Simulation summary

r2SCAN predicts that an In DB (neighbors: 2 As, 1 O) near the HfO2/InAs(001) interface (In-terminated InAs) (0.3 Å into the InAs from interface 1, the upper cation-terminated (001) face of InAs against HfO2, total charge 0, reaction: In• + H2 → In-H + H) (remark: one path at one site in one model; the released atom ends up bonded, not free; an end point may not be fully relaxed; the path dips below its end; not checked against measurements) has an energy of the final state relative to the neutral dangling bond alone and H2 in the gas of 1.32 eV. rev-vdW-DF2 predicts that the reaction Ru(cymene)(chd)* + O* → Ru(cyclo[C(C(CH3)2)CHCHC(CH3)CHCH])(chd)* + OH* on Ru(0001) (chd: 1,3-cyclohexadiene, cymene: p-cymene) has a C-H distance in the transition state (breaking bond) of 1.49 Å, a H-O distance in the transition state (forming bond) of 1.35 Å, a magnitude of the transition state's imaginary frequency (rigid slab) of 1473 cm-1, a net Bader charge on the adsorbate in the transition state of -0.87 e and a zero-point correction to the forward barrier of -0.15 eV.